{"formula": "WC-type WN", "case": "neutral nitrogen vacancy (V_{N}), μ_N at the N-rich limit", "xc": "r2SCAN meta-GGA", "defect formation enthalpy ΔHf [eV]": -0.36}
{"formula": "Cu2Mg7O9", "sg": "P-1", "case": "(1-21) surface, ending in 2 O over Cu2Mg7O5, from the bulk band edges", "xc": "r2SCAN meta-GGA", "conduction band minimum below the vacuum level [eV]": 3.34}
{"formula": "tetragonal Al2SnTe(110) surface", "sg": "I-42d", "case": "Al2SnTe termination above Al2SnTe, from the bulk band edges", "xc": "r²SCAN+rVV10", "IP [eV]": 4.90}
{"formula": "monoclinic KGeH3", "sg": "P21/m", "case": "arsenic on the germanium site (As_{Ge})", "xc": "HSE06 hybrid DFT", "(1+/1-) level relative to the valence band maximum [eV]": 2.06, "(1+/1-) level's depth below the conduction band minimum [eV]": 1.05}
{"formula": "CaCl2-type PtO2", "case": "nitrogen on the oxygen site (N_{O})", "xc": "HSE06 hybrid DFT", "(1+/0) level relative to the valence band maximum [eV]": 0.10, "(1+/0) level's depth below the conduction band minimum [eV]": 1.94, "(0/1-) level relative to the valence band maximum [eV]": 2.04, "(0/1-) level's depth below the conduction band minimum [eV]": 0.00}
{"formula": "triclinic Cu4NiSi2S7(102) surface", "sg": "P1", "case": "Cu2.5NiSi2 (out of Cu4NiSi2) termination above 7 S, from the bulk band edges", "xc": "r2SCAN meta-GGA", "IP [eV]": 4.83}
{"formula": "orthorhombic Sr4Ir", "sg": "Cmce", "xc": "r²SCAN+rVV10", "magnetic moment per atom [μB/atom]": 0.03}
{"formula": "baddeleyite (ZrO2)", "case": "calcium-chlorine pair (Ca_{Zr}–Cl_{O})", "xc": "HSE06 hybrid DFT", "remark": "the host may rearrange around Ca_Zr–Cl_O(+2); a lower state of Ca_Zr–Cl_O(+2) may be missing", "M_tot (q = +2) [Bohr magnetons]": 1}
{"formula": "FePtSb6", "sg": "C2/m", "case": "Sb migration by the vacancy mechanism, path: the easiest that leads in all three directions", "xc": "r²SCAN+rVV10 on a learned potential's paths", "energy barrier for 3D migration [eV]": 1.25}
{"formula": "alpha-AgGaO2", "sg": "R-3m", "case": "O vacancy, in equilibrium with the phases into which the crystal would decompose", "xc": "r²SCAN with HSE06 band edges", "remark": "further charges may be stable", "formation energy at the VBM for charge state +2 [eV]": 0.93, "formation energy at the VBM for charge state +1 [eV]": 1.83, "formation energy at the VBM for charge state 0 [eV]": 3.13}
{"formula": "orthorhombic TiO(SO4)", "sg": "Pnma", "case": "oxygen vacancy (V_{O}), Wyckoff position 4a at (0, 0, 0), chemical potentials most favourable to the defect", "xc": "r²SCAN with HSE06 band edges", "remark": "further charges may be stable; The perfect crystal gains by a distortion that a defect or a carrier set off in another calculation, so it is probably unstable at 0 K, and these numbers are for the undistorted form", "defect formation energy at mid-gap [eV]": -0.11}
{"formula": "Ba2MgB2S6", "sg": "C2/m", "case": "(20-1) surface, ending in S over B, from the bulk band edges", "xc": "r2SCAN meta-GGA", "conduction band minimum below the vacuum level [eV]": 3.41}
{"formula": "α-MoGe2", "case": "dilute boron on the germanium site (B_{Ge})", "xc": "r2SCAN meta-GGA", "ΔH_soln (at solute saturation) [eV]": 1.74, "volume difference relative to the pure host [Å³ per solute atom]": -9.4}
{"formula": "monoclinic Sr2Ge3O8", "sg": "C2/m", "case": "carbon on the oxygen site (C_{O}), on the 4i (0.09, 0, 0.4) site", "xc": "r²SCAN with HSE06 band edges", "(4+/2+) level relative to the valence band maximum [eV]": 2.65, "(4+/2+) level's depth below the conduction band minimum [eV]": 2.02, "(2+/1+) level relative to the valence band maximum [eV]": 2.70, "(2+/1+) level's depth below the conduction band minimum [eV]": 1.96, "(1-/2-) level relative to the valence band maximum [eV]": 3.90, "(1-/2-) level's depth below the conduction band minimum [eV]": 0.77}
{"formula": "rhombohedral Hf2Ru3Sb2(01-15) surface", "sg": "R3m", "case": "Ru termination above Hf and Ru, from the bulk band edges", "xc": "HSE06 hybrid DFT", "IP [eV]": 3.82}
{"formula": "ZnGeN2", "sg": "P21/c", "case": "(100) surface, ending in Zn over N", "xc": "r2SCAN meta-GGA", "surface energy [J m-2]": 0.75}
{"formula": "rhombohedral Cu2PtCl6", "sg": "R-3", "xc": "r²SCAN+rVV10", "exfoliation energy normalised by in-plane area [meV/Å²]": 18.5, "E_exfol/atom [meV atom⁻¹]": 68, "IE (monolayer) [eV]": 6.30}
{"formula": "wurtzite GaN", "sg": "P63mc", "case": "calcium-tin pair (Ca_{Ga}–Sn_{Ga})", "xc": "HSE06 hybrid DFT", "remark": "shallow levels aren't counted", "highest thermodynamically stable charge state [e]": 1, "minimum stable charge [e]": 0}
{"formula": "orthorhombic Ba2LaTi3O9", "sg": "Cmmm", "case": "paired Ba-on-La and La-on-Ba antisites, charge: 0", "xc": "r²SCAN+U", "E_f (close antisite pair) [eV]": 0.13}
{"formula": "FeB-type YbCu(001) surface", "case": "YbCu termination above YbCu", "xc": "r2SCAN meta-GGA", "half the trace of the surface stress tensor (tensile positive) [N/m]": 0.5}
{"formula": "tetragonal IrIn3(100) surface", "sg": "P42/mnm", "case": "a half-occupied layer of In termination above IrIn2", "xc": "r2SCAN meta-GGA", "work function Φ [eV]": 4.15}
{"formula": "monoclinic TaW(100) surface", "sg": "Cm", "case": "TaW termination above 2 W and, on the other side, 2 Ta termination above 2 W", "xc": "r2SCAN meta-GGA", "avg. surface energy γs [J m-2]": 3.45, "average tensile surface stress (τ11 + τ22)/2 [N/m]": 2.2}
{"formula": "orthorhombic Rb2AgNbS4", "sg": "Fddd", "case": "sulfur vacancy (V_{S})", "xc": "r²SCAN+rVV10 with HSE06 band edges", "remark": "further charges may be stable", "ZPL position for electron capture by a center of charge +1 [eV]": 2.07, "Franck–Condon relaxation energy on electron trapping by the +1 charge state [eV]": 0.73, "mean phonon energy ħω for electron capture at q = +1 [meV]": 13, "lower limit of the Huang-Rhys parameter for electron capture at q = +1": 55.1, "classical CC-diagram barrier to nonradiative electron trapping by a defect of charge +1 [eV]": 0.62, "peak photon energy emitted if electron capture by the +1 charge state is radiative [eV]": 1.34}
{"formula": "triclinic YAg2GaS4", "sg": "P1", "case": "silver vacancy (V_{Ag}), Wyckoff position 1a at (0.22, 0.94, 0.44), chemical potentials most favourable to the defect", "xc": "r²SCAN with HSE06 band edges", "remark": "further charges may be stable", "formation energy at the VBM for charge state +1 [eV]": 1.02, "formation energy at the VBM for charge state 0 [eV]": 0.44, "formation energy at the VBM for charge state -1 [eV]": 1.00}
{"formula": "YV0.5Mn0.5O3", "sg": "Pnma", "case": "random alloy", "xc": "r²SCAN+U", "average volume per atom [Å³ per atom]": 11.3}
{"formula": "alpha-CaAlF5", "sg": "C2/c", "case": "oxygen on the fluorine site (O_{F}), at (0, 0.06, 0.25) on a 4e lattice site", "xc": "r²SCAN with HSE06 band edges", "number of unpaired electrons in the +1 charge state": 0.00, "number of unpaired electrons in the 0 charge state": 1, "number of unpaired electrons in the -1 charge state": 0.00}
{"formula": "In0.5Sc0.5TaO4", "sg": "P2/c", "case": "random alloy", "xc": "r2SCAN meta-GGA", "avg. NN spacing (In–O) [Å]": 2.16, "avg. NN spacing (Sc–O) [Å]": 2.12}
{"formula": "monoclinic Zn2GeSiN4", "sg": "P21", "case": "carbon on the nitrogen site (C_{N}), Wyckoff site 2a, x = 0.44, y = 0.87, z = 0.39", "xc": "r²SCAN with HSE06 band edges", "300 K emission peak width (FWHM) for capture of a CBM electron by the 0 charge state [eV]": 0.48}
{"formula": "tetragonal Ba4Zr3TiO12(001) surface", "sg": "P4/mmm", "case": "ZrO2 termination above BaO, ZrO2, BaO and ZrO2, from the bulk band edges", "xc": "HSE06 hybrid DFT", "conduction band minimum below the vacuum level [eV]": 2.90}
{"formula": "beta-Ga2O3", "sg": "C2/m", "case": "carbon-hydrogen pair (C_{O}–H_{i})", "xc": "r2SCAN meta-GGA", "metastable (4+/3+) level relative to the valence band maximum [eV]": 0.31, "metastable (3+/2+) level relative to the valence band maximum [eV]": 1.64, "metastable (2+/1+) level relative to the valence band maximum [eV]": 1.09, "metastable (1+/0) level relative to the valence band maximum [eV]": 1.64, "metastable (0/1-) level relative to the valence band maximum [eV]": 1.72}
{"formula": "rhombohedral Ba2Mg(BO3)2", "sg": "R-3m", "case": "oxygen vacancy (V_{O})", "xc": "HSE06 hybrid DFT", "(2+/1+) level relative to the valence band maximum [eV]": 2.69, "(2+/1+) level's depth below the conduction band minimum [eV]": 3.92, "(1+/0) level relative to the valence band maximum [eV]": 3.24, "(1+/0) level's depth below the conduction band minimum [eV]": 3.37, "(0/1-) level relative to the valence band maximum [eV]": 5.11, "(0/1-) level's depth below the conduction band minimum [eV]": 1.49}
{"formula": "monoclinic BaGe2F6(110) surface", "sg": "C2/c", "case": "F termination above Ba, from the bulk band edges", "xc": "HSE06 hybrid DFT", "conduction band minimum below the vacuum level [eV]": 0.79}